C2H6OS (space group P2_1/c) by r²SCAN+rVV10 => C 2p electron count per atom (filled states) 3.4, barycentre of the filled part of the C 2p band referenced to the valence band edge E_v -5.13 eV, H 1s electron count per atom (filled states) 0.6, barycentre of the filled part of the H 1s band referenced to the valence band edge E_v -5.33 eV, O 2p electron count per atom (filled states) 4.9, barycentre of the filled part of the O 2p band referenced to the valence band edge E_v -2.72 eV
Y5InTe4 (space group I4/m) by r²SCAN+rVV10 => Te 5s electron count per atom (filled states) 1.6, occupied Te 5s band center relative to the Fermi level -12.77 eV, Te 5p electron count per atom (filled states) 4.5, occupied Te 5p band center relative to the Fermi level -4.43 eV